Task: estimate the r²SCAN ΔSCF on r²SCAN+rVV10 geometries result for a surface O atom (bonded to 2 Si; level with the surface's top heavy atom; one of 4 alike) of α-cristobalite SiO2(101) with 4.9 Si-H per nm² (remark: its lab check passed, but had no case like this).
Answer: core-level O 1s binding energy (from the vacuum level, calibrated to one measured line) 537.81 eV, core-level O 1s binding-energy shift (relative to the substrate's own line) 0.08 eV, initial-state part of the O 1s shift (relative to the substrate's own line) -0.05 eV and final-state (screening) part of the O 1s shift (relative to the substrate's own line) 0.13 eV

Task: estimate the r²SCAN ΔSCF on r²SCAN+rVV10 geometries result for an O atom (bonded to C, and to Al of the surface; accepting an H bond from O) of intact adsorbed hexafluoroacetylacetone (enol) on bare α-Al2O3(0001) (coverage 0.73 per nm²) (remark: its lab check passed, but had no case like this; at best metastable, as a reacted form is lower; a bond of the surface opens).
Answer: core-level O 1s binding energy (from the vacuum level of the adsorbate-free surface, calibrated to one measured line) 537.40 eV, core-level O 1s binding-energy shift (relative to the substrate's own line) 2.06 eV, initial-state part of the O 1s shift (relative to the substrate's own line) 1.52 eV and final-state (screening) part of the O 1s shift (relative to the substrate's own line) 0.54 eV